Within DD-PBE0 on HSE06 geometries, K on Ga's site in β-Ga2O3 in C2/m (charge -1, spin 1/2, on the Ga site with 6 O at a mean 2.00 Å, about C1 symmetry, nucleus: Ga with 6 O at 1.95 to 2.08 Å, 2.08 Å from the atom with the most spin) (remark: this charge is never the stable one; the isotropic part lacks core polarization) is found to have a ⁶⁹Ga isotropic hyperfine coupling of -32.7 MHz and an axial hyperfine coupling constant b of ⁶⁹Ga (with A∥ = a + 2b) of -0.39 MHz. Within DD-PBE0 on HSE06 geometries, a Moᵢ center in GaN (charge +1, spin 1/2, about C3v symmetry, nucleus: Ga with 4 N at 1.93 to 1.95 Å, 3.78 Å from the atom with the most spin, mean of 3 alike) (remark: the isotropic part lacks core polarization) is found to have a ⁶⁹Ga isotropic hyperfine coupling of 27.4 MHz and an axial hyperfine coupling constant b of ⁶⁹Ga (with A∥ = a + 2b) of 1.84 MHz.